Simulation summary

crystal  case  method  vertical ionization energy [eV]  adiabatic ionization energy [eV]  adiabatic electron affinity [eV]
gaseous (CF3)2C=CH2  name: hexafluoroisobutene  B2GP-PLYP-D3(BJ)//ωB97X-D3(BJ)  11.94  11.43  0.36